With PET-MAD-S 1.6 (machine-learned potential), we obtain for ScPdAg (space group Cmcm) a B$_0$ of 97 GPa. With PET-OMat-S (machine-learned potential), we obtain for Ir2AgAuSn8 (space group I4/mmm) a B$_0$ of 73 GPa. With BLYP, we obtain for Ba$_3$Au$_2$Zn$_2$As$_4$ (space group P$\bar{3}$m1) a B$_0$ of 47 GPa. Calculations on Y$_2$SbO$_2$ (space group I4/mmm) with DFT-PBEsol yield a B$_0$ of 80 GPa. Calculations on TaMnIr$_2$ (space group I$\bar{4}$m2) with DFT-HSE06 (remark: not the ground state) yield a B$_0$ of 250 GPa. Calculations on La$_2$SrSnO$_6$ (space group R$\bar{3}$) with DFT-PBEsol yield a B$_0$ of 95 GPa. With MACE-MPA-0 (machine-learned potential), we obtain for CuAg$_2$O (space group C2/m) a B$_0$ of 94 GPa. Calculations on Cs$_2$Li$_2$ZrSe$_4$ (space group C222) with PET-OMAD-S (machine-learned potential) yield a B$_0$ of 16 GPa. Calculations on NaBa2AgBr6 (space group R3) with PET-OMat-S (machine-learned potential) yield a B$_0$ of 16 GPa. Calculations on Rb$_2$AuInBr$_4$ (space group P2/m) with DFT-PBEsol yield a B$_0$ of 10 GPa. With DFT-PBEsol, we obtain for CdZnGaAl$_2$ (space group I4mm) a B$_0$ of 70 GPa. With DFT-PBEsol, we obtain for Mg3Sn3S4Se2 (space group P3m1) a B$_0$ of 63 GPa. Calculations on TiMoCSi (space group Pmm2) with DFT-PBEsol yield a B$_0$ of 189 GPa. With PET-OMAD-S (machine-learned potential), we obtain for scheelite calcium tungsten oxide a B$_0$ of 82 GPa. When CaWO4 (I41/a) is measured, the bulk modulus is 77.28 GPa (tetragonal, 295 K, Hill average of measured adiabatic single-crystal elastic constants). With SevenNet-l3i5+D3(BJ) (machine-learned potential), we obtain for TiSb$_2$O$_6$F$_2$ (space group P$\bar{3}$) a B$_0$ of 28 GPa. Calculations on NaLiNb$_2$O$_4$ (space group P$\bar{6}$m2) (2 + 2 superlattice) with DFT-PBEsol yield a B$_0$ of 162 GPa. With PET-OMat-S (machine-learned potential), we obtain for Sc2SbSe (space group R-3m) a B$_0$ of 73 GPa. With DFT-PBEsol, we obtain for La6Pb3O2 (space group I4/mmm) a B$_0$ of 61 GPa. With PET-OMat-S (machine-learned potential), we obtain for Ba2Ga4Te5Se3 (space group Pm) a B$_0$ of 20 GPa. Calculations on CaSn$_2$ (space group P$\bar{3}$m1) with PET-OMat-S (machine-learned potential) yield a B$_0$ of 42 GPa. With PET-OMat-S (machine-learned potential), we obtain for MnFe$_2$Si$_3$ (space group Cmmm) a B$_0$ of 171 GPa. Calculations on Al$_4$NPAs$_2$ (space group I$\bar{4}$) with GFN1-xTB (tight binding) yield a B$_0$ of 74 GPa. Calculations on Co$_6$SiGe (space group Fm$\bar{3}$m) with DFT-PBEsol yield a B$_0$ of 249 GPa. With MACE-MPA-0 (machine-learned potential), we obtain for CaCuRuGe$_2$ (space group I$\bar{4}$m2) a B$_0$ of 88 GPa. Calculations on Sr$_2$Zn$_2$In$_2$GaSn$_3$ (space group C2) with PET-OMat-S (machine-learned potential) yield a B$_0$ of 40 GPa. Calculations on AlNbO$_4$ (aluminium niobate) (space group Cmmm) with DFT-PBEsol yield a B$_0$ of 220 GPa. With PET-OMAD-S (machine-learned potential), we obtain for Ta3Pt (space group Pm-3n) a B$_0$ of 225 GPa. With rVV10, we obtain for LiYCl$_4$ (space group C2/m) a B$_0$ of 19 GPa. With r²SCAN+D3(BJ), we obtain for Pt$_2$Br$_5$ClI$_2$ (space group Cm) a B$_0$ of 26 GPa. With PET-MAD-S 1.6 (machine-learned potential), we obtain for Mg$_2$InN (space group P6$_3$/mmc) a B$_0$ of 67 GPa. Calculations on MnAu$_5$ (space group P$\bar{6}$2m) with DFT-HSE06 yield a B$_0$ of 133 GPa. With DFT-PBEsol, we obtain for ZnRh$_2$NiC (space group P4/mmm) a B$_0$ of 240 GPa.